DFT results

| Formula | System | Method | Remark | Result |
|---|---|---|---|---|
| Mo_Zr substitutional defect in amorphous Ni₅₀Zr₅₀ | average over sites | DFT-r2SCAN | not checked against measurements; a learned potential made the glass; only 2 sites gave a value | substitution energy relative to bulk Mo and bulk Zr 0.85 eV |
| substitutional P at a site 3.1 Å below the W(100) surface | - | BEEF-vdW on rescaled rev-vdW-DF2 geometries | the same calculation in rev-vdW-DF2 missed its lab check on pure metals | E_form(P_W) with respect to PH₃(g) − 3/2 H₂(g) and solid W 1.09 eV; E_seg (vs. equivalent site 4.6 Å deep, negative when this site is preferred) -0.60 eV |
| Si in place of one Al atom 2.2 Å below the Al/Rh-terminated RhAl(110) surface | - | r2SCAN+rVV10 on rescaled rev-vdW-DF2 geometries | the same calculation in rev-vdW-DF2 missed its lab check on pure metals | energy to replace one aluminum atom with silicon using the elemental solids as reservoirs 0.52 eV; E_seg (vs. equivalent site 4.3 Å deep, negative when this site is preferred) -0.29 eV |
| substitutional S at a site 3.6 Å below the Cu(100) surface | - | BEEF-vdW on rescaled rev-vdW-DF2 geometries | the same calculation in rev-vdW-DF2 missed its lab check on pure metals | S-for-Cu substitutional energy with μ(S) = E(H₂S, gas) − E(H₂, gas) and μ(Cu) = E(solid Cu) per atom 0.77 eV; E_seg (vs. equivalent site 5.4 Å deep, negative when this site is preferred) 0.07 eV |
| single substitutional C impurity in the surface plane of Ir(111) | C moves off-site on relaxation | RPBE on rescaled rev-vdW-DF2 geometries | the same calculation in rev-vdW-DF2 missed its lab check on pure metals; metastable, as the impurity lies lower away from the site | energy cost of replacing one iridium atom by carbon, relative to gaseous CH₄ less 2 H₂ and to solid iridium 3.98 eV; E_seg (vs. equivalent site 4.4 Å deep, negative when this site is preferred) -0.64 eV |
| substitutional Cu at a lattice site 3.9 Å below the stepped Ru(101̄5) surface | - | rev-vdW-DF2 | this method missed its lab check on pure metals | energy to replace one ruthenium atom with copper using the elemental solids as reservoirs 0.84 eV |
| Cl in place of one Ta atom 3.3 Å below the N-terminated ε-TaN(10-11) surface | - | rev-vdW-DF2 | this method missed its lab check on pure metals | Cl-for-Ta substitutional energy with μ(Cl) = E(HCl, gas) − ½E(H₂, gas) and μ(Ta) = E(solid Ta) per atom 6.19 eV |
| As_Mo defect at a depth of 0.1 Å in Mo/Si-terminated tetragonal MoSi₂(110) | As moves off-site on relaxation | BEEF-vdW on rescaled rev-vdW-DF2 geometries | the same calculation in rev-vdW-DF2 missed its lab check on pure metals; metastable, as the impurity lies lower away from the site | E_form(As_Mo) with respect to AsH₃(g) − 3/2 H₂(g) and solid Mo 0.43 eV; E_seg (vs. equivalent site 4.6 Å deep, negative when this site is preferred) -4.10 eV |